Simulation summary

We ran PBEsol on r2SCAN geometries on Al on Ti's site (0.3 Å outside the electrode's outer plane; nearest its centre are Al at 0.0 Å, O at 1.9 Å and N at 2.0 Å) in a stack of TiN(001)/amorphous HfO₂/TiN(001) (remark: atoms' shifts narrowly missed their lab check; one small model of the interface; the stack has a lower, rebuilt form) and found that its defect-induced initial-state Ti 2p binding-energy shift averaged over 3 atoms 3.1 Å from the defect center is 0.03 eV, its defect-induced Hf 4f core-level binding-energy shift without final-state effects, for an individual atom 3.1 Å from the defect centre is 0.07 eV, its defect-induced initial-state Ti 2p binding-energy shift averaged over 2 atoms 3.2 Å from the defect center is 0.04 eV and its defect-induced O 1s core-level binding-energy shift without final-state effects, for an individual atom 3.5 Å from the defect centre is 0.03 eV. We ran PBEsol on r2SCAN geometries on interstitial O (1.7 Å into the amorphous ZrO2 from the electrode's outer plane; nearest its centre are O at 0.0 Å, Ti at 1.9 Å and Zr at 2.0 Å) in a stack of TiN(001)–amorphous ZrO₂–TiN(001) junction with O added at an areal density of 5.2 nm⁻² (remark: atoms' shifts narrowly missed their lab check; one small model of the interface; includes a wider rearrangement of the stack; atoms move off their sites) and found that its defect-induced Ti 2p core-level binding-energy shift without final-state effects, for an individual atom 1.9 Å from the defect centre is 0.29 eV, its defect-induced Zr 3d core-level binding-energy shift without final-state effects, for an individual atom 2.0 Å from the defect centre is -0.48 eV, its defect-induced Ti 2p core-level binding-energy shift without final-state effects, for an individual atom 2.1 Å from the defect centre is 0.30 eV, its defect-induced N 1s core-level binding-energy shift without final-state effects, for an individual atom 2.4 Å from the defect centre is -0.18 eV, its initial-state O 1s core-electron binding energy shift (ΔCEBE) induced by the defect on one atom lying 2.5 Å from its centre, the lower in value of 2 classes at that radius is -0.30 eV and its defect-induced O 1s BE shift without final-state effects (one atom 2.5 Å from the defect center, higher signed value of the 2 site types there) is -0.09 eV.